Calculated properties

* rutile-structured TiO₂ with 2 aluminum substituted for titanium and 1 missing oxygen atom per 16 formula units, most stable configuration found, (101)-oriented film, -1% in-plane biaxial strain, P1 symmetry, axes of the ideal rutile cell, monodomain at 0 K and fixed strain: r2SCAN+rVV10 with PBEsol's Born charges and ε∞ (remark: this method missed its lab check; the rutile cell can't hold a distortion that may lower it; for one orientation of the dopants; the cell is polar, so this may be a frozen ferroelectric's response; undoped rutile TiO2 comes out much too soft) out-of-plane dielectric constant between fields of ±1 MV/cm 174, electric-field-induced polarisation at 1 MV/cm along the stiffer of the two film-normal directions 14.29 μC/cm2, stored energy density U (E = 1 MV/cm, out of plane, stiffer polarity) 5.76 J/cm³
* (0001) surface of rhenium carrying 8.6 O per nm² on the terrace, etch step *ReO + *O → ReO2(g) (the Re is an adatom, and takes O from the terrace), A = 1.05 nm² per surface cell: r2SCAN+rVV10 ZPE(TS) − ZPE(IS) -0.02 eV
* gaseous TiCpCl⁺, cation of: chloro(cyclopentadienyl)titanium: ωB97M-V//ωB97X-D3(BJ) ground state multiplicity M 2
* gaseous MoBr(CO)4, name: bromotetracarbonylmolybdenum: ωB97M-V//ωB97X-D3(BJ) ground state multiplicity M 2
* bare α-Al2O3(0001), ordered monolayer of the phosphonic acid C10H6F17O3P (R-PO(OH)2 → RPO3H* + H*, R = 1H,1H,2H,2H-perfluorodecyl, H* on a surface anion), 2.04 molecules per nm², 2 per cell: rev-vdW-DF2 (remark: this kind of calculation missed its lab check; such tilts were far too large; protons moved, so the layer isn't quite the equation's product; includes a rearrangement of the surface) average inclination of the tails to the substrate normal 60 deg
* Ni3Al [Pm-3m], F migration by the interstitial mechanism, under 1 bar of F2, as if the solution stayed dilute and no compound formed: PBEsol + harmonic transition-state theory on rescaled r2SCAN geometries and vibrations (remark: not checked against measurements; run without spin, though r2SCAN would give the crystal moments) log₁₀ of the permeability Φ (atoms m⁻¹ s⁻¹) at 100 °C -1.2, log₁₀ of the permeability Φ (atoms m⁻¹ s⁻¹) at 400 °C 7.3, log₁₀ of the permeability Φ (atoms m⁻¹ s⁻¹) at 800 °C 11.3
* the reaction Ti(N(CH3)2)2Cl* + Al(CH3)2Cl2* → Ti(N(CH3)2)2(CH3)Cl* + Al(CH3)Cl2* on Al-terminated Al3Ti(110): harmonic transition-state theory on r2SCAN+rVV10//rev-vdW-DF2 (remark: the same calculation in rev-vdW-DF2 missed its lab check on barriers; only an estimate, as no saddle converged) lg(kf/s⁻¹) at 200 °C, site-normalised, unit coverages -2.9, lg(kf/s⁻¹) at 300 °C, site-normalised, unit coverages -0.5, lg(kf/s⁻¹) at 400 °C, site-normalised, unit coverages 1.3, log10 of the reverse reaction rate per site in s⁻¹ at unit coverages and 300 °C -0.9
* In on the Al site at the 180° domain boundary on the (101̄0) plane in wurtzite AlN, zigzag IDB*, defect charge 0 e, 1 defect/93 Å² of domain wall, wall constrained to stay flat while moving: HSE06 on r2SCAN+rVV10 geometries (remark: not checked against measurements) migration barrier for the domain-wall step through the defect, easier direction 3.307 eV, migration barrier for the domain-wall step through the defect, harder direction 3.374 eV, overall energy barrier for the domain wall to pass the defect, easier direction 3.458 eV, highest overall energy barrier for domain-wall motion past the defect in the harder direction 3.464 eV, pristine-wall migration barrier for the same area of wall 3.071 eV
* one Ne atom on free-standing pristine graphene, in its physisorption well: r2SCAN+rVV10 distance along the surface normal from the sheet mid-plane 2.96 Å, Bader charge on Ne -0.01 e, minimum guest-to-sheet neon–carbon distance r_min 3.23 Å, largest sheet-atom displacement 0.01 Å, total magnetic moment 0.00 μB
* magnesium aluminum oxide spinel, magnesium-site cobalt (Co_Mg), each chemical potential set to the energy per atom of the pure element: HSE (remark: a hybrid suits this metal reservoir poorly; not checked against measurements) formation energy (EF = Eg/2) 2.40 eV, thermodynamically stable charge state at EF = E_VBM + Eg/2 0.00 e, formation energy at the VBM for charge state +2 0.21 eV, formation energy at the VBM for charge state +1 0.48 eV, formation energy at the VBM for charge state 0 2.40 eV, formation energy at the VBM for charge state -1 9.05 eV
* gaseous In(OMe)⁻, doublet, anion of: methoxoindium: ωB97X-D3(BJ) (remark: more diffuse functions might bind the anion more) vibrational zero-point energy 1.079 eV, lowest normal-mode frequency (harmonic) 96 cm-1, highest vibrational frequency in the harmonic approximation 2940 cm-1
* OH-terminated amorphous HfO₂ (6.7 OH nm⁻²), reaction O-H* + Ru(EtCp)2 → O-Ru(EtCp)* + EtCpH (Ru(EtCp)2 = bis(ethylcyclopentadienyl)ruthenium) at a full inhibitor layer of aniline (bound by aniline + OH* → C6H6N* + H2O; 4.2 per nm²), less one molecule per cell,, surface cell area 1.19 nm², p = 10 Pa: transition-state theory on r2SCAN+rVV10 (remark: not checked against measurements; no saddle was found; one patch of a glass that a learned potential made; the products lie above the transition state; with estimated vibrations) log10 of the reaction probability per impingement at T = 250 °C -15.5
* O vacancy near the amorphous SiO₂/amorphous InGaZnO₄ interface, d = 5.4 Å from interface 1 into a-InGaZnO₄, first shell 2 Ga / 1 In / 1 Zn, EF = EV (a-InGaZnO₄), μ ref. O₂ molecule: HISS (remark: one site in one model; not converged with the cell's size; a lower structure may be missing; not checked against measurements) E_form(q = +2) -3.18 eV
* gas-phase abstraction Ru(cymene)(chd) + H → Ru(cyclo[C(C(CH3)2)CHCHC(CH3)CHCH])(chd) + H2, chd: 1,3-cyclohexadiene, cymene: p-cymene: PW6B95-D3(BJ)//ωB97X-D3(BJ) (remark: the same calculation in ωB97M-V missed its lab check on activation energies) enthalpy of activation at 298 K (doublet pathway, from separated reactants) 6.5 kJ mol⁻¹
* Si(100)-(2×1):H with one H on each dimer atom, etch step (*Si)2(*SiH)Si(OH) + H2O(g) + H2O(g) → (*Si)(*SiH)Si(OH)2 + *SiH + H2O(g) (H2O breaking the Si-Si back bond, with a second H2O as the proton's relay), A = 1.18 nm² per surface cell: HSE06-D3(BJ)//r2SCAN+rVV10 (remark: not checked against measurements) total co-adsorption energy of the two molecules in the initial state, negative for binding -0.89 eV, ΔEr from isolated reactants to desorbed products -0.20 eV, most favorable ΔEr among the sites examined, with reactants and products both at infinite separation -0.25 eV, energy of reaction from the isolated reactants to the adsorbed products, without desorption -0.58 eV, desorption energy of the volatile product 0.38 eV
* Si(OSiH₃)₃-OH in an aqueous medium, starting species, no attack yet on the dash-marked bond: ωB97M-V/SMD//B3LYP-D4 Si-O Wiberg bond order (bond to the leaving group) 0.76, net atomic charge of the silicon centre from intrinsic atomic orbitals 1.96 e, q_IAO(leaving O) -0.91 e, E(HOMO) -11.045 eV, orbital energy of the possibly diffuse LUMO 0.694 eV